Formula, Case, Functional, Remark, Reactive adsorption energy E_ads vs. gas-phase adsorbate (more negative = stronger binding) [eV]
GeH4(ads) on clean Ti(0001), "coverage 0.84 per nm², reacted: split into GeH (on Ti) and 3 × H (on Ti), 3 Ge-H bonds opened", RPBE, the same calculation in r2SCAN+rVV10 missed its lab check; the slab's magnetism is unchecked, -4.41
"Sn(NMe2)4 adsorbed on Ge(100)-(2×1), with one OH and one H on each dimer, and every OH on the same side of the row", "coverage 0.78 per nm², reacted: SnC8H25N4O (with OH from the surface, on Ge)", rev-vdW-DF2//r2SCAN+rVV10, not checked against measurements; other products may be lower, -1.16
"SiH3(NMe2) adsorbed on AlN(0001), with OH on three in four of the top Al atoms and H2O on the rest", "coverage 1.00 per nm², reacted: SiC2H10N (with H from the surface, unbound)", RPBE-D3//r2SCAN+rVV10, "not checked against measurements; the slab has an unscreened polarization field; the surface is metastable, as it has a lower form; other products may be lower", -0.54
"ClF3 adsorbed on chlorinated monoclinic HfO2(-111), with 2.3 terminal Cl and 6.9 bridging Cl per nm²", "coverage 0.76 per nm², reacted: split into F2Cl2 (with Cl from the surface, on Hf) and F (on Hf), 1 Cl-F bond opened", ωB97M-V//r2SCAN+rVV10, not checked against measurements; other products may be lower, -1.41
"HCOOH adsorbed on NH2/NH3-terminated GaN(0001), 3 NH2 and 1 NH3 per 4 top Ga atoms", "coverage 0.95 per nm², reacted: split into CHO2 (unbound) and H (on N), 1 O-H bond opened", ωB97M-V//r2SCAN+rVV10, not checked against measurements; the slab has an unscreened polarization field; other products may be lower, -0.74
GaEt3 adsorbed on bare rutile TiO2(110), "coverage 0.87 per nm², reacted: split into GaC4H10 (on O) and C2H5 (on O), 1 Ga-C bond opened", HSE06-D3//r2SCAN+rVV10, "not checked against measurements; electrons probably enter the slab's conduction band, so it's sensitive to the cell and method; depends on the slab's thickness; other products may be lower", -1.63